Simulation summary

Formula; Space group; Method; Electron-phonon resistivity at 300 K [uOhm cm]; measured
Zr4B2C2O; No. 164; DFT (r2SCAN); 13.8; -
Dy2CuAg; No. 225; DFT-PBEsol; 18.7; -
RbAg3Au2; No. 63; DFT (r2SCAN); 21.2; -
Hf8Tl3PbC4; No. 25; DFT (r2SCAN); 15.2; -
HfNb5Mo6; P4/mmm; DFT (r2SCAN); 19.0; -
chromium diboride; No. 166; DFT-PBEsol; 11.1; CrB2 (P6/mmm): resistivity = 56 μΩ cm (298 K, probably sintered sample)
aluminium diboride; No. 191; DFT (r2SCAN); 4.0; -
ScZr2N3; No. 58; DFT (r2SCAN); 35.4; -
LiCuSi; P63/mmc; DFT (r2SCAN); 16.7; -
LiNi2P2; I4/mmm; DFT (r2SCAN); 20.9; -
KZr5N6; P-6m2; DFT (r2SCAN); 134.3; -
RhSn; No. 189; DFT (r2SCAN); 6.2; -
NiAl9; No. 123; DFT (r2SCAN); 5.4; -
fluorite-type nickel disilicide; -; DFT (r2SCAN); 11.7; resistivity = 50 μΩ cm (approximate)
Tm2Re3Os; No. 194; DFT (r2SCAN); 59.3; -
HoVB4; P6/mmm; DFT (r2SCAN); 11.2; -